otherwise H-covered Si(001)-2×1, band of the Si-Cl stretch of Cl bonded to Si (one mode per cell) at the reacting site after the step SiH2Cl2(g) → SiH2Cl* + Cl* (at neighbouring atoms of two dimers in one row (bare Ge and bare Ge)), 2.4 nm² cell by r²SCAN+rVV10 (remark: not checked against measurements; this method's intensities are noisy on Si and Ge, and weak ones by twofold or more; the product may have lower forms) => infrared intensity per cell for polarization perpendicular to the surface 19 km/mol
amorphous SiO$_{2}$ with 4.1 OH/nm², band of the torsion of OH bonded to Si (the lower in wavenumber of 2 such; one mode per cell) at the reacting site after the step O-H* + SiMe3(NMe2) → O-SiMe2(NMe2)* + CH4, 1.5 nm² cell by PBEsol (remark: not checked against measurements; one small patch, and a learned potential made the glass; the product may have lower forms) => infrared intensity per cell for polarization perpendicular to the surface 5.2 km/mol